{"formula": "aqueous oxidation of an edge SiF2-Si linkage in an H-terminated 10-atom Si cluster that represents the (100) surface, by H2O2 in the presence of NH3", "case": "3 extra explicit H2O, preassociated etchant at 1 mol/L, multistep oxidation", "xc": "ωB97M-V/SMD//B3LYP-D4", "remark": "this method missed its lab check", "ΔE_elec of the reactant complex vs. separated reactants [kJ/mol]": -32.7, "electronic energy of the first transition state (Si–O bond formation with 2 hydrogen transfers) with respect to the isolated reactants [kJ/mol]": -28.5, "electronic energy change on forming the intermediate adduct from the isolated reactants [kJ/mol]": -90.8, "electronic energy of the second transition state relative to the separated reactants (Si-O forms, Si-Si breaks and O-O breaks) [kJ/mol]": -62.9, "electronic energy of the product complex relative to the isolated reactants [kJ/mol]": -620.0}
{"formula": "substrate-free HfO2 film with a thickness of 6 cation layers, cut parallel to the (100) plane of the polar Pca21 crystal", "case": "polar axis along c, 1×2 supercell, clean surfaces, 2 In substituting for Hf in the second cation layer, 1 O vacancy, both per 51 Å² supercell", "xc": "PBEsol on r²SCAN+rVV10 geometries", "remark": "not checked against measurements", "solution energy per In, taking up bixbyite In2O3 and giving off monoclinic HfO2 [eV per In]": 0.680, "ΔE_vac(doped) − ΔE_vac(undoped) with ΔE_vac taken as dopant-side face minus far face [eV]": -0.34}
{"formula": "Si(100)-(2×1), with one OH and one H on each dimer, and every OH on the same side of the row", "case": "Cl atom (in Cl3Ge; bonded to Ge; accepting an H bond from O; one of 3 alike) of reacted GeCl4 (split into Cl3Ge (on Si) and Cl (on Si)), coverage 0.85 per nm²", "xc": "PBEsol ΔSCF on r²SCAN+rVV10 geometries", "remark": "not checked against measurements; the surface is metastable, as it has a lower form; includes a rearrangement of the slab; other products may be lower", "Cl 2p3/2 core-level shift (CLS) from the line of Cl bound to Ge in gas-phase GeCl4 [eV]": -2.78}
{"formula": "aqueous Hf–N bond scission via acid hydrolysis with H3O⁺ in a HfF3-NH2 cluster representing the oxidized surface of hafnium nitride", "case": "hydrolysis in 1 M etchant with 3 extra explicit solvent waters", "xc": "ωB97M-V/C-PCM//B3LYP-D4", "remark": "this method missed its lab check; the change with temperature is unreliable; the metal has fewer neighbors than in many solids, so may react far more easily than its film; the metal may hold too few waters; ωB97M-V's barriers on metals are below measured ones", "per-bond log10 TST rate (rate in s⁻¹) for 1 M etchant at T = 80 °C": 7.3, "per-bond log10 TST rate (rate in s⁻¹) for 1 M etchant at T = 160 °C": 8.4}
{"formula": "tungsten diselenide", "case": "W primary knock-on atom (PKA), 2H, bonded to 6 Se, 150-atom periodic cell, 0 K, lattice optimised with r2SCAN+rVV10, PKA direction about 3° off the backward extension of a bond, 42° from the closest bond, 47° off the c axis, path 1.4 Å from the Se atom lying 3.9 Å ahead, E_R = 24.8 eV (single run)", "xc": "r²SCAN molecular dynamics", "potential energy relative to the perfect crystal at 9.71 fs [eV]": 2.74, "potential energy relative to the perfect crystal at 14.47 fs [eV]": 5.44, "potential energy relative to the perfect crystal at 19.65 fs [eV]": 7.91, "potential energy relative to the perfect crystal at 28.6 fs [eV]": 8.57, "potential energy relative to the perfect crystal at 42.31 fs [eV]": 8.50, "potential energy relative to the perfect crystal at 64.35 fs [eV]": 14.32}
{"formula": "intermediate in the gas-phase exchange of ligands between ZrF4 and TiCl4 to give ZrClF3 and TiCl3F", "case": "2S+1 = 1, both reactant-side and product-side bonds present", "xc": "PW6B95-D3(BJ)//ωB97X-D3(BJ)", "remark": "not checked against measurements", "ΔH_298 with respect to the isolated reactants [kJ/mol]": -33.3}
{"formula": "reaction Al(iPr-amd)Cl2* → AlCl2* + iPr-amd* on Al/Cu-terminated θ-CuAl2(101)", "case": "iPr-amd: N,N'-diisopropylacetamidinate", "xc": "r²SCAN+rVV10//rev-vdW-DF2", "remark": "the same calculation in rev-vdW-DF2 missed its lab check", "energy barrier for the surface reaction from the adsorbed initial state [eV]": 1.06, "transition-state energy referenced to the vapor-phase reactant [eV]": -0.30}
{"formula": "a free-standing (011) film of 4 cation layers cut from polar orthorhombic (Pca21) HfO2", "case": "polar axis c, with 3 H2O taken up on each face and 1 × (H⁺ taken off on the positive face and H⁺ added on the negative face) per 37 Å² cell", "xc": "r²SCAN+rVV10", "remark": "not checked against measurements; the bare film is only metastable", "H2O adsorption energy per cell relative to the bare film (negative = favorable) [eV]": -10.344}
{"formula": "bixbyite indium oxide", "case": "defect pair of nitrogen substituting for oxygen and gallium substituting for indium, q = 0, point group C1", "xc": "HSE06 at r²SCAN's lattice", "N–Ga bond length at the defect [Å]": 2.008}
{"formula": "a bilayer of ZrSSe (S-Zr-Se from the bottom) on HfSe2 in AbC AcB stacking", "case": "sites lettered from the bottom, anions in capitals, strained to a common lattice", "xc": "HSE06 on r²SCAN+rVV10 geometries", "remark": "not checked against measurements", "vacuum-aligned VBM at Γ (upper-side vacuum) [eV]": -6.126, "fraction of the VBM state localized on layer 1 from the bottom [%]": 99, "fraction of the VBM state localized on layer 2 from the bottom [%]": 1, "conduction band minimum at M relative to the top vacuum level [eV]": -5.025, "fraction of the CBM probability density in layer 1 from the bottom [%]": 8, "fraction of the CBM probability density in layer 2 from the bottom [%]": 92}
{"formula": "gaseous Rh(OMe)2", "case": "name: dimethoxorhodium", "xc": "G0W0@ωB97X-D3(BJ)//ωB97X-D3(BJ)", "remark": "not checked against measurements", "binding energy of the occupied level numbered 13 from the HOMO, degenerate sets counted once [eV]": 15.6, "binding energy of the occupied level numbered 14 from the HOMO, degenerate sets counted once [eV]": 16.3, "binding energy of the occupied level numbered 15 from the HOMO, degenerate sets counted once [eV]": 16.5, "binding energy of the occupied level numbered 16 from the HOMO, degenerate sets counted once [eV]": 16.8, "binding energy of the occupied level numbered 17 from the HOMO, degenerate sets counted once [eV]": 22.3, "binding energy of the occupied level numbered 18 from the HOMO, degenerate sets counted once [eV]": 30.9}
{"formula": "reaction MoHCp(CO)3* → MoH(cyclo[CCHCHCHCH])(CO)3* + H* on Mo(110) precovered with 11.4 O per nm²", "case": "surface cell area 1.75 nm²", "xc": "optB88-vdW//rev-vdW-DF2", "remark": "the same calculation in rev-vdW-DF2 missed its lab check on clean surfaces' barriers; the layer has a lower arrangement that the search missed; the barrier may be far too high, as the path may not begin at the reactant's lowest pose", "transition-state energy referenced to the vapor-phase reactant [eV]": -0.40}
{"formula": "α-quartz SiO2(0001), fully dehydroxylated, Si–O–Si bridged", "case": "etch step (*O)4Si + HCl(g) → (*O)3SiCl + *OH (HCl breaking the Si-O back bond), 1.44 nm² surface cell", "xc": "r²SCAN+rVV10", "remark": "the saddle may be that of another motion", "change in zero-point energy from the adsorbed reactant to the transition state [eV]": 0.10, "ZPE correction to the transition-state energy relative to the separated reactants [eV]": 0.13}
{"formula": "gas-phase dissociative electron attachment e⁻ + Y(allyl)3 → Y(allyl)2⁻ + allyl", "xc": "PBE0-D3(BJ)//ωB97X-D3(BJ)", "remark": "not checked against measurements; a ground state's spin is unsure", "minimum energy thermochemically required for the reaction at 0 K [eV]": 2.40}
{"formula": "rutile-structured TiO2 with Ti-site Ce substitution (1 in 16 f.u.)", "case": "stress-free, space group Fmm2, the ideal rutile cell's axes a ≤ b", "xc": "LDA", "remark": "not checked against measurements; the rutile cell can't hold a distortion that may lower it; its symmetry isn't settled", "lattice parameter a [Å]": 4.573, "b-axis lattice constant [Å]": 4.573, "cell parameter along the c axis [Å]": 2.967, "unit-cell volume per formula unit (V/Z) [Å³]": 31.02, "maximum absolute deviation of the lattice angles α, β, γ from 90° [deg]": 0.4}
{"formula": "interfacial diffusion of B at the Ru(0001)/TiN(111) coincidence interface with N-terminated TiN", "case": "coincidence-site match of 16:13 surface cells, θ = 13.9°, TiN strain 0.3%, 0.3%", "xc": "RPBE", "remark": "the same calculation in r2SCAN missed its lab check; an idealized interface", "activation energy Q for diffusion parallel to [2-1-10], incl. any defect formation [eV]": 1.39, "activation energy Q for diffusion parallel to [01-10], incl. any defect formation [eV]": 1.39, "activation energy difference relative to bulk diffusion, along the easiest direction [eV]": -0.28, "minimum Q_gb plus segregation energy, relative to lattice diffusion [eV]": -1.00}
{"formula": "the (11-22)[1-100] symmetric tilt grain boundary in hcp Ru", "case": "pulled along its normal at 0 K with the lateral lattice held, 44-site bicrystal 4.7 Å across at its narrowest with boundaries 13 Å apart, 450 eV cutoff, strain counted from the clean bicrystal's length, tension positive", "xc": "RPBE", "remark": "a rearranged structure's, as it has already given way in part", "σ_nn(ε = 15%) [GPa]": 32.7, "σ_nn(ε = 18%) [GPa]": 33.4, "σ_nn(ε = 18.75%) [GPa]": 33.5}
{"formula": "nitrided 4H-SiC/SiO2 stack with (0001) and (000-1) interfaces", "case": "C atom (bonded to 1 H at 1.09 Å and 3 Si at 1.84 to 1.95 Å; bonded to the added H; 0.8 Å into the 4H-SiC from the interface at the C face (000-1) of 4H-SiC) at interstitial H (charge -1; 0.2 Å into the amorphous SiO2 from the interface at the C face (000-1) of 4H-SiC) in a stack", "xc": "PBEsol ΔSCF on HSE06 geometries", "remark": "atoms' shifts narrowly missed their lab check; one small model of the interface; atoms move off their sites", "C 1s binding energy shift with respect to the average in the interior of defect-free 4H-SiC [eV]": -0.18, "ΔE_init(C 1s) relative to the mean binding energy inside defect-free 4H-SiC [eV]": -0.56, "screening contribution to the C 1s binding-energy shift, referenced to the average peak position inside the 4H-SiC without the defect [eV]": 0.38}
{"formula": "ordered In0.5Al0.5P", "sg": "#115", "case": "tungsten interstitial", "xc": "HSE06", "r_min(W–P), charge state q = +3 [Å]": 2.39, "r_min(W–P), charge state q = +2 [Å]": 2.62, "r_min(W–Al), charge state q = +1 [Å]": 2.57, "r_min(W–Al), charge state q = 0 [Å]": 2.56}
{"formula": "polar Pca2₁ phase of HfO2 with 3.12 cat.% Si and 3.12 cat.% Ce", "case": "zero stress, one Hf30SiCeO64 special quasirandom structure (SQS)", "xc": "LDA", "remark": "not checked against measurements; uncertain, as one strain is very soft", "B_H [GPa]": 227, "G_H [GPa]": 110}
{"formula": "slab of Ge(111) whose top-layer atoms are each capped with one H", "case": "etch step (*Ge)GeCl3 + HCl(g) → *GeH + GeCl4(g) (HCl breaking the last Ge-Ge back bond), 1.25 nm² surface cell", "xc": "RPBE//r²SCAN+rVV10", "remark": "r2SCAN+rVV10 missed its lab check on barriers", "reaction barrier measured from the adsorbed initial state [eV]": 2.30, "E_TS (relative to separated reactants) [eV]": 2.34, "activation energy of the reverse reaction starting from the adsorbed products [eV]": 2.28, "maximum energy increase from any state to any later state along the reaction path, counting desorption [eV]": 2.34}
{"formula": "hydroxylated wz-ZnO(0001) (5.6 μ-OH nm⁻²)", "case": "surface O atom (bonded to 2 H and Zn; donating an H bond to O; 0.6 Å above the adsorbate-free surface's top heavy atom) beside reacted TaCl5 (split into Cl4Ta (on O and Zn) and Cl (on Zn)), adsorbate coverage of 0.92 per nm²", "xc": "PBEsol ΔSCF on r²SCAN+rVV10 geometries", "remark": "its lab check passed, but had no case like this; the slab has an unscreened polarization field; the slab's own field lowers the top's lines by roughly 0.2 eV against the substrate's; other products may be lower", "BE(O 1s) relative to E_vac of the surface prior to adsorption (single-line experimental calibration) [eV]": 536.76, "O 1s binding energy shift relative to the substrate peak [eV]": 3.24}
{"formula": "baddeleyite (zirconia)", "case": "defect pair of nitrogen substituting for oxygen and aluminum substituting for zirconium, charge +1, spin 1/2, on the O site with 3 Zr at a mean 2.09 Å, about C1 symmetry, nucleus: N with 1 O at 1.39 Å, 1 Al at 1.93 Å and 1 Zr at 2.24 Å, part of the defect and with the most spin", "xc": "HSE06", "remark": "this charge is never the stable one", "PAW-sphere p spin population of the atom [electrons]": 0.535}
{"formula": "atomic Rh adsorbed on Si-terminated MnP-type RhSi(011) (axes b < a < c) precovered with 15.2 Si per nm²", "case": "1.58 nm² cell", "xc": "optB88-vdW//rev-vdW-DF2", "remark": "the same calculation in rev-vdW-DF2 missed its lab check on clean surfaces", "E_f vs. bulk Rh [eV]": -0.53, "change in E_ads with respect to the pristine surface (positive = less strongly bound) [eV]": -1.18}